Compound; Symmetry; Case; Functional; Result
tungsten disulphide; P6₃/mmc, hexagonal; -1.5% (0001) biaxial strain; PBE+D3(BJ); low-frequency dielectric constant 11.6
chromium niobate; Cmmm, orthorhombic; -; PBEsol; volume per atom 10.6 A^3/atom
GaScO₃; R3, rhombohedral; -; PBEsol; volume per atom 11.0 A^3/atom
yttrium scandate; P3m1, trigonal; fixed LaScO₃ cell; rSCAN; effective mass of electrons 0.98 m0
ordered Ta₀.₅Nb₀.₅P; Imm2, orthorhombic; +2.25% strain along the [010] axis, no transverse cell relaxation; PET-MAD-S 1.6 (machine-learned potential); "strain energy per atom 7.564 meV atom⁻¹; applied uniaxial stress (σ > 0 for tension) 6.652 GPa"
Pb₂SnTiO₆; R3m, rhombohedral; -; r2SCAN; directional harmonic mean hole mass ⟨1/mh*⟩⁻¹ 0.748 m0
Sn₁₁VO₂₄; Pmm2, orthorhombic; -; PBE; total magnetic moment per atom 0.01 Bohr magnetons per atom
HfTiN2; P-6m2; -1% biaxial strain in the (11-20) plane; PBEsol; volume per atom 10.2 A^3/atom